r²SCAN+rVV10 predicts that a surface Co atom (bonded to 9 Co, and to Cl and Ge of the adsorbate; 0.1 Å above the adsorbate-free surface's top heavy atom; one of 2 alike) beside reacted GeCl4 (split into Ge (on Co) and 4 × Cl (on Co)) on bare Co(0001) (coverage 1.19 per nm²) (remark: other products may be lower) has a length of the shortest cobalt–cobalt bond of 2.42 Å, a longest Co–Co bond length of 2.52 Å, a Co–Cl bond length to the adsorbate of 2.40 Å and a Co–Ge bond length to the adsorbate of 2.66 Å.